DFT-r2SCAN predicts that Zr2MoO6 (space group C2/m) has a crystal density of 6.11 g cm⁻³, a formation energy ΔE<sub>cp</sub> relative to the most competing phases of 114 meV atom⁻¹ and a cohesion energy of 6.87 eV/atom.

r²SCAN+U+rVV10 gives Ni<sub>2</sub>Te<sub>3</sub>O<sub>8</sub> (space group C2/c, No. 15) a crystal density of 5.77 g cm⁻³ and a formation energy ΔE<sub>cp</sub> relative to the most competing phases of -17 meV atom⁻¹.

DFT-r2SCAN predicts that Zr2Ge (space group Pnma) has a crystal density of 6.91 g cm⁻³, a formation energy ΔE<sub>cp</sub> relative to the most competing phases of 89 meV atom⁻¹, a cohesion energy of 5.80 eV/atom and a DOS at the Fermi level of 0.69 per eV per atom.

r²SCAN+rVV10 predicts that RbK2Ag3Sb2 (space group R-3m) has a cell volume per atom of 31 Å3/atom.